Relaxed structures from a DFT study of MoCl5 adsorbed on Si-terminated Mo3Si(110) precovered with 7.4 Cl per nm²

They can include metastable forms and reference structures, such as a clean host or a free molecule. Learned potentials proposed many of the starting structures, and made any amorphous part.

A slab (Cl15Mo49Si24, net moment 1.8 μB), relaxed in rev-vdW-DF2 with the first 32 atoms held:
88
Lattice="11.9807 0 0 -3.9936 11.2955 0 0 0 27.5" pbc="T T F"
Si 5.99 0 6
Si 9.984 1.412 6
Si 1.997 2.824 6
Si 5.99 4.236 6
Si -1.997 5.648 6
Si 1.997 7.06 6
Si 5.99 8.472 6
Si -1.997 9.884 6
Mo 0.499 0.706 6.865
Mo 3.494 0.706 6.865
Mo -0.499 3.53 6.865
Mo 8.486 3.53 6.865
Mo 4.493 6.354 6.865
Mo 7.488 6.354 6.865
Mo 0.499 9.178 6.865
Mo 3.494 9.178 6.865
Mo 7.987 0.706 7.729
Mo 5.99 2.118 7.729
Mo 3.994 3.53 7.729
Mo 1.997 4.942 7.729
Mo 0 6.354 7.729
Mo -1.997 7.766 7.729
Mo 7.987 9.178 7.729
Mo 5.99 10.589 7.729
Mo 1.498 2.118 8.594
Mo 10.483 2.118 8.594
Mo 6.489 4.942 8.594
Mo 9.485 4.942 8.594
Mo 2.496 7.766 8.594
Mo 5.491 7.766 8.594
Mo -1.498 10.589 8.594
Mo 1.498 10.589 8.594
Si 4.015 1.4 9.448
Si 7.976 2.799 9.42
Si -0.026 4.255 9.408
Si 3.984 5.643 9.447
Si 8.003 7.035 9.441
Si -0.015 8.444 9.426
Si 3.972 9.902 9.407
Si 7.975 11.289 9.453
Mo 9.424 0.62 10.342
Mo 5.451 3.477 10.335
Mo 2.541 3.574 10.312
Mo 1.432 6.268 10.325
Mo -2.549 9.11 10.296
Mo 6.542 9.218 10.322
Mo 6.54 0.786 10.441
Mo -1.451 6.438 10.447
Mo 1.994 0.714 11.141
Mo 0.033 2.131 11.088
Mo 9.966 3.51 11.094
Mo 7.949 4.913 11.131
Mo 5.989 6.357 11.133
Mo 4.022 7.774 11.086
Mo 1.973 9.153 11.099
Mo -0.034 10.56 11.131
Mo 4.371 2.049 12.048
Mo 0.395 4.71 12.014
Mo 3.556 4.987 12.039
Mo 4.382 10.332 12.007
Mo 8.366 7.684 12.054
Mo 7.555 10.638 12.069
Mo 7.677 2.375 12.162
Mo -0.337 8.026 12.199
Si 10.052 1.438 12.638
Si 2.051 7.06 12.629
Si -2.085 9.866 12.716
Si 5.928 4.284 12.844
Si 9.907 5.562 12.756
Si 1.938 11.211 12.751
Si 2.015 2.84 12.854
Si 6.008 8.469 12.858
Cl 4.793 1.011 14.344
Cl -0.656 4.734 14.324
Cl 3.346 10.347 14.307
Cl 10.831 0.517 14.414
Cl 2.841 6.2 14.424
Cl 8.769 6.684 14.355
Cl 7.92 2.278 14.501
Cl -0.029 7.982 14.627
Cl 1.803 2.531 14.931
Cl 5.876 4.68 14.9
Cl 5.82 8.226 14.943
Cl -2.195 10.312 15.217
Mo -0.932 9.131 16.729
Cl 1.185 9.75 17.128
Cl -1.476 7.073 17.438
Cl -1.85 10.252 18.486

A slab (Cl15Mo49Si24, net moment 0.7 μB), relaxed in rev-vdW-DF2 with the first 32 atoms held:
88
Lattice="11.9807 0 0 -3.9936 11.2955 0 0 0 27.5" pbc="T T F"
Si 5.99 0 6
Si 9.984 1.412 6
Si 1.997 2.824 6
Si 5.99 4.236 6
Si -1.997 5.648 6
Si 1.997 7.06 6
Si 5.99 8.472 6
Si -1.997 9.884 6
Mo 0.499 0.706 6.865
Mo 3.494 0.706 6.865
Mo -0.499 3.53 6.865
Mo 8.486 3.53 6.865
Mo 4.493 6.354 6.865
Mo 7.488 6.354 6.865
Mo 0.499 9.178 6.865
Mo 3.494 9.178 6.865
Mo 7.987 0.706 7.729
Mo 5.99 2.118 7.729
Mo 3.994 3.53 7.729
Mo 1.997 4.942 7.729
Mo 0 6.354 7.729
Mo -1.997 7.766 7.729
Mo 7.987 9.178 7.729
Mo 5.99 10.589 7.729
Mo 1.498 2.118 8.594
Mo 10.483 2.118 8.594
Mo 6.489 4.942 8.594
Mo 9.485 4.942 8.594
Mo 2.496 7.766 8.594
Mo 5.491 7.766 8.594
Mo -1.498 10.589 8.594
Mo 1.498 10.589 8.594
Si 4.021 1.444 9.393
Si 7.965 2.826 9.412
Si -0.008 8.443 9.43
Si 3.998 9.902 9.422
Si -3.988 11.283 9.424
Si 0.005 4.262 9.466
Si 3.998 5.661 9.453
Si 7.991 7.041 9.459
Mo 9.457 0.648 10.315
Mo 2.52 3.608 10.318
Mo -2.535 9.051 10.332
Mo 6.544 9.242 10.319
Mo 6.534 0.759 10.359
Mo 5.461 3.516 10.413
Mo 1.447 6.291 10.375
Mo -1.436 6.413 10.375
Mo 1.98 0.732 11.049
Mo -0.016 10.56 11.042
Mo 0.021 2.145 11.148
Mo 9.989 3.468 11.099
Mo 7.997 4.944 11.098
Mo 5.988 6.417 11.128
Mo 4.028 7.808 11.13
Mo 2.001 9.178 11.107
Mo 4.284 1.873 11.989
Mo 7.62 2.257 12.008
Mo 4.395 10.49 12.043
Mo 7.551 10.734 12.017
Mo 3.53 5.048 12.053
Mo -0.345 7.944 12.17
Mo 0.422 4.903 12.28
Mo 8.591 7.545 12.337
Si -1.98 9.96 12.613
Si 9.943 5.324 12.732
Si 1.958 11.196 12.738
Si 9.991 1.38 12.814
Si 1.996 2.795 12.822
Si 2.134 7.149 12.816
Si 5.981 8.693 12.829
Si 5.575 3.693 13.02
Cl 6.99 5.818 13.288
Cl 4.569 0.741 14.278
Cl -3.111 10.778 14.282
Cl 7.058 2.797 14.428
Cl 3.467 10.695 14.382
Cl 4.391 4.817 14.521
Mo -1.154 6.665 14.542
Cl -0.153 8.838 14.524
Cl 0.626 5.08 14.698
Cl 2.624 7.505 14.818
Cl 8.772 7.828 14.766
Cl 10.24 1.509 14.895
Cl 1.953 2.402 14.895
Cl 5.776 8.364 14.89
Cl 9.461 4.691 14.951
Cl -0.941 6.84 16.892

A slab (Cl15Mo49Si24, net moment 1.8 μB), relaxed in rev-vdW-DF2 with the first 32 atoms held:
88
Lattice="11.9807 0 0 -3.9936 11.2955 0 0 0 27.5" pbc="T T F"
Si 5.99 0 6
Si 9.984 1.412 6
Si 1.997 2.824 6
Si 5.99 4.236 6
Si -1.997 5.648 6
Si 1.997 7.06 6
Si 5.99 8.472 6
Si -1.997 9.884 6
Mo 0.499 0.706 6.865
Mo 3.494 0.706 6.865
Mo -0.499 3.53 6.865
Mo 8.486 3.53 6.865
Mo 4.493 6.354 6.865
Mo 7.488 6.354 6.865
Mo 0.499 9.178 6.865
Mo 3.494 9.178 6.865
Mo 7.987 0.706 7.729
Mo 5.99 2.118 7.729
Mo 3.994 3.53 7.729
Mo 1.997 4.942 7.729
Mo 0 6.354 7.729
Mo -1.997 7.766 7.729
Mo 7.987 9.178 7.729
Mo 5.99 10.589 7.729
Mo 1.498 2.118 8.594
Mo 10.483 2.118 8.594
Mo 6.489 4.942 8.594
Mo 9.485 4.942 8.594
Mo 2.496 7.766 8.594
Mo 5.491 7.766 8.594
Mo -1.498 10.589 8.594
Mo 1.498 10.589 8.594
Si 4.015 1.4 9.448
Si 7.976 2.799 9.42
Si -0.026 4.255 9.408
Si 3.984 5.643 9.447
Si 8.003 7.035 9.44
Si -0.015 8.444 9.426
Si 3.972 9.902 9.407
Si 7.975 11.289 9.453
Mo 9.424 0.62 10.342
Mo 5.45 3.478 10.335
Mo 2.541 3.574 10.312
Mo 1.432 6.268 10.325
Mo -2.549 9.11 10.296
Mo 6.542 9.218 10.322
Mo 6.54 0.786 10.441
Mo -1.451 6.438 10.447
Mo 1.994 0.714 11.141
Mo 0.033 2.131 11.088
Mo 9.966 3.51 11.094
Mo 7.949 4.913 11.132
Mo 5.989 6.357 11.133
Mo 4.022 7.774 11.086
Mo 1.974 9.153 11.098
Mo -0.034 10.56 11.13
Mo 4.372 2.049 12.048
Mo 0.395 4.71 12.013
Mo 3.555 4.986 12.039
Mo 4.383 10.332 12.007
Mo 8.367 7.683 12.054
Mo 7.555 10.638 12.069
Mo 7.677 2.374 12.162
Mo -0.336 8.027 12.199
Si 10.053 1.438 12.638
Si 2.051 7.061 12.629
Si -2.085 9.866 12.715
Si 5.928 4.285 12.844
Si 9.908 5.562 12.756
Si 1.939 11.21 12.751
Si 2.015 2.84 12.854
Si 6.009 8.469 12.858
Cl 4.793 1.007 14.345
Cl -0.651 4.738 14.324
Cl 3.349 10.347 14.307
Cl 10.83 0.517 14.414
Cl 2.841 6.204 14.425
Cl 8.774 6.684 14.356
Cl 7.92 2.28 14.5
Cl -0.025 7.988 14.627
Cl 1.803 2.527 14.93
Cl 5.876 4.682 14.9
Cl 5.822 8.225 14.942
Cl -2.201 10.306 15.22
Mo -0.94 9.122 16.73
Cl 1.172 9.756 17.13
Cl -1.469 7.059 17.436
Cl -1.867 10.229 18.492

A slab (Cl15Mo49Si24, net moment 0.9 μB), relaxed in rev-vdW-DF2 with the first 32 atoms held:
88
Lattice="11.9807 0 0 -3.9936 11.2955 0 0 0 27.5" pbc="T T F"
Si 5.99 0 6
Si 9.984 1.412 6
Si 1.997 2.824 6
Si 5.99 4.236 6
Si -1.997 5.648 6
Si 1.997 7.06 6
Si 5.99 8.472 6
Si -1.997 9.884 6
Mo 0.499 0.706 6.865
Mo 3.494 0.706 6.865
Mo -0.499 3.53 6.865
Mo 8.486 3.53 6.865
Mo 4.493 6.354 6.865
Mo 7.488 6.354 6.865
Mo 0.499 9.178 6.865
Mo 3.494 9.178 6.865
Mo 7.987 0.706 7.729
Mo 5.99 2.118 7.729
Mo 3.994 3.53 7.729
Mo 1.997 4.942 7.729
Mo 0 6.354 7.729
Mo -1.997 7.766 7.729
Mo 7.987 9.178 7.729
Mo 5.99 10.589 7.729
Mo 1.498 2.118 8.594
Mo 10.483 2.118 8.594
Mo 6.489 4.942 8.594
Mo 9.485 4.942 8.594
Mo 2.496 7.766 8.594
Mo 5.491 7.766 8.594
Mo -1.498 10.589 8.594
Mo 1.498 10.589 8.594
Si 3.998 1.437 9.422
Si 7.993 2.831 9.434
Si 3.998 5.626 9.426
Si 8.006 7.034 9.402
Si -0.025 8.419 9.42
Si 7.97 11.278 9.422
Si -0.026 4.245 9.466
Si 3.985 9.895 9.451
Mo 9.412 0.616 10.332
Mo 1.484 6.297 10.322
Mo -2.558 9.099 10.257
Mo 6.527 9.256 10.318
Mo 6.519 0.798 10.357
Mo 5.425 3.459 10.402
Mo 2.513 3.578 10.39
Mo -1.446 6.386 10.481
Mo -0.029 10.607 11.03
Mo 1.96 0.707 11.088
Mo -0.078 2.051 11.113
Mo 9.961 3.459 11.148
Mo 7.984 4.942 11.108
Mo 6.019 6.399 11.079
Mo 4.008 7.777 11.129
Mo 2.006 9.152 11.109
Mo 3.627 5.065 12.041
Mo 8.4 7.667 12.014
Mo 4.246 2.032 12.121
Mo 7.524 2.263 12.124
Mo 0.501 4.83 12.065
Mo -0.233 8.116 12.194
Mo 7.544 10.639 12.227
Mo 4.399 10.427 12.254
Si -2.001 9.885 12.544
Si 1.94 11.211 12.613
Si 9.932 1.262 12.763
Si 1.685 2.655 12.832
Si 6.068 4.496 12.764
Si 2.087 7.043 12.79
Si 6.043 8.463 12.756
Si -1.626 6.099 13.03
Cl 9.112 4.306 13.347
Cl 3.908 3.596 14.04
Cl 4.631 0.396 14.257
Cl 7.159 2.119 14.448
Cl 8.954 7.139 14.436
Cl -0.211 5.096 14.51
Cl -0.13 8.434 14.553
Mo 6.055 10.545 14.581
Cl 3.689 10.329 14.655
Cl -3.511 10.501 14.656
Cl 6.383 5.096 14.759
Cl 2.737 6.939 14.791
Cl 10.198 1.689 14.928
Cl 1.401 2.251 14.878
Cl 5.955 8.125 14.939
Cl 6.095 10.566 16.948

A slab (Cl15Mo49Si24, net moment 1.1 μB), relaxed in rev-vdW-DF2 with the first 32 atoms held:
88
Lattice="11.9807 0 0 -3.9936 11.2955 0 0 0 27.5" pbc="T T F"
Si 5.99 0 6
Si 9.984 1.412 6
Si 1.997 2.824 6
Si 5.99 4.236 6
Si -1.997 5.648 6
Si 1.997 7.06 6
Si 5.99 8.472 6
Si -1.997 9.884 6
Mo 0.499 0.706 6.865
Mo 3.494 0.706 6.865
Mo -0.499 3.53 6.865
Mo 8.486 3.53 6.865
Mo 4.493 6.354 6.865
Mo 7.488 6.354 6.865
Mo 0.499 9.178 6.865
Mo 3.494 9.178 6.865
Mo 7.987 0.706 7.729
Mo 5.99 2.118 7.729
Mo 3.994 3.53 7.729
Mo 1.997 4.942 7.729
Mo 0 6.354 7.729
Mo -1.997 7.766 7.729
Mo 7.987 9.178 7.729
Mo 5.99 10.589 7.729
Mo 1.498 2.118 8.594
Mo 10.483 2.118 8.594
Mo 6.489 4.942 8.594
Mo 9.485 4.942 8.594
Mo 2.496 7.766 8.594
Mo 5.491 7.766 8.594
Mo -1.498 10.589 8.594
Mo 1.498 10.589 8.594
Si 3.989 1.419 9.427
Si 7.966 2.838 9.431
Si 0.021 4.221 9.431
Si 3.998 5.641 9.426
Si 7.984 7.071 9.417
Si -3.99 11.285 9.415
Si -0.01 8.461 9.453
Si 4.004 9.895 9.452
Mo 9.437 0.643 10.332
Mo 6.532 0.79 10.326
Mo 1.453 6.27 10.327
Mo -1.45 6.418 10.332
Mo -2.53 9.098 10.326
Mo 6.524 9.259 10.323
Mo 5.389 3.438 10.385
Mo 2.598 3.621 10.385
Mo 2.002 0.711 11.106
Mo -0.038 2.094 11.085
Mo 9.984 3.529 11.128
Mo 8.025 4.966 11.085
Mo 5.985 6.349 11.105
Mo 1.996 9.178 11.075
Mo 3.989 7.763 11.157
Mo 0.004 10.591 11.161
Mo 7.633 2.251 12.02
Mo 0.353 4.807 12.018
Mo 8.405 7.583 12.033
Mo 7.571 10.775 12.031
Mo -0.469 7.875 12.125
Mo 4.46 10.48 12.12
Mo 4.288 1.842 12.244
Mo 3.702 5.216 12.242
Si 1.918 2.789 12.653
Si 6.071 4.272 12.653
Si 1.973 7.089 12.672
Si 5.993 8.541 12.706
Si -2.005 9.817 12.715
Si 2.024 11.265 12.675
Si 9.964 1.385 12.859
Si -1.98 5.672 12.854
Cl 7.024 3.35 14.358
Cl 0.963 3.715 14.354
Cl 7.174 7.702 14.355
Cl -3.201 10.668 14.353
Cl 0.884 7.622 14.468
Cl 3.114 10.71 14.469
Cl 4.16 1.763 14.597
Cl 3.83 5.297 14.595
Cl 10.153 1.667 14.934
Cl 9.821 5.348 14.923
Cl -1.599 8.634 16.703
Cl 7.327 6.268 17.564
Cl 7.406 9.491 17.565
Mo 8.878 7.786 18.154
Cl -1.624 6.068 18.632
Cl 8.914 8.488 20.273

A slab (Cl10Mo48Si24), relaxed in rev-vdW-DF2 with the first 32 atoms held:
82
Lattice="11.9807 0 0 -3.9936 11.2955 0 0 0 27.5" pbc="T T F"
Si 5.99 0 6
Si 9.984 1.412 6
Si 1.997 2.824 6
Si 5.99 4.236 6
Si -1.997 5.648 6
Si 1.997 7.06 6
Si 5.99 8.472 6
Si -1.997 9.884 6
Mo 0.499 0.706 6.865
Mo 3.494 0.706 6.865
Mo -0.499 3.53 6.865
Mo 8.486 3.53 6.865
Mo 4.493 6.354 6.865
Mo 7.488 6.354 6.865
Mo 0.499 9.178 6.865
Mo 3.494 9.178 6.865
Mo 7.987 0.706 7.729
Mo 5.99 2.118 7.729
Mo 3.994 3.53 7.729
Mo 1.997 4.942 7.729
Mo 0 6.354 7.729
Mo -1.997 7.766 7.729
Mo 7.987 9.178 7.729
Mo 5.99 10.589 7.729
Mo 1.498 2.118 8.594
Mo 10.483 2.118 8.594
Mo 6.489 4.942 8.594
Mo 9.485 4.942 8.594
Mo 2.496 7.766 8.594
Mo 5.491 7.766 8.594
Mo -1.498 10.589 8.594
Mo 1.498 10.589 8.594
Si 4.019 1.403 9.446
Si 7.981 2.802 9.426
Si -0.008 4.248 9.413
Si 3.994 5.642 9.448
Si 7.986 7.047 9.435
Si -0.01 8.461 9.418
Si 3.974 9.903 9.412
Si 11.963 -0.001 9.453
Mo 5.453 3.48 10.341
Mo 2.548 3.575 10.317
Mo 1.457 6.262 10.307
Mo -2.586 9.123 10.289
Mo 6.533 9.23 10.342
Mo 9.429 0.618 10.359
Mo 6.551 0.795 10.442
Mo -1.467 6.412 10.371
Mo 1.993 0.714 11.139
Mo 0.035 2.138 11.093
Mo 9.972 3.529 11.108
Mo 7.964 4.926 11.14
Mo 5.992 6.363 11.136
Mo 4.009 7.769 11.101
Mo 1.983 9.157 11.105
Mo -0.028 10.57 11.114
Mo 4.364 2.05 12.048
Mo 0.409 4.753 12.016
Mo 3.541 5.01 12.05
Mo -0.402 7.913 11.988
Mo 4.373 10.327 12.029
Mo 8.38 7.663 12.062
Mo 7.579 10.642 12.099
Mo 7.684 2.383 12.172
Si 10.062 1.456 12.642
Si 1.947 7.057 12.671
Si -2.044 9.806 12.68
Si 1.944 11.216 12.749
Si 5.925 4.292 12.841
Si 9.974 5.636 12.787
Si 2.007 2.844 12.851
Si 6.009 8.455 12.859
Cl 4.787 0.987 14.338
Cl 3.372 10.357 14.333
Cl 10.838 0.477 14.399
Cl -0.603 4.778 14.373
Cl 2.86 6.214 14.44
Cl 8.787 6.669 14.407
Cl 7.926 2.289 14.511
Cl 1.786 2.469 14.915
Cl 5.859 4.672 14.898
Cl 5.834 8.218 14.943
